DFT results

BaBe2P2 [P-3m1] by hybrid DFT (HSE06) => calculated minimum direct band gap 1.068 eV
Y2AuZn [P4/mmm] by rMS-RPBEl => volume per atom 23 Å^3/atom
Cs2RbI3 [P-3m1] by DFT (PBEsol) => average electron effective mass 0.33 mₑ
ordered Sr0.5Ca0.5Sc2O4 [F-43m] by MACE-MPA-0+D3(BJ) (machine-learned potential) => polycrystalline shear modulus in the Voigt-Reuss-Hill approximation 40.00 GPa, polycrystalline Young's modulus (Hill) 109.0 GPa, highest Gamma-point phonon wavenumber of the calculated cell 621.0 cm^-1, Poisson's ratio (Hill) 0.363, longitudinal wave velocity of the polycrystalline aggregate 7.043 km/s, speed of sound (shear waves, polycrystal) 3.269 km/s
RbMgTlF4 [I4mm] by DFT (r2SCAN) => volume per atom 16 Å^3/atom
In4P2AsSb [P3m1] by hybrid DFT (HSE06) => volume per atom 29 Å^3/atom
ordered Pt4NiZn0.5Hg0.5 [I4/mmm] by MACE-MPA-0 (machine-learned potential) => volume per atom 15 Å^3/atom
Na3Ba3P2Sb [P-62m] by mBEEF (remark: doubtful: the cell isn't fully relaxed) => harmonic average of the effective mass of holes over crystal directions 0.409 mₑ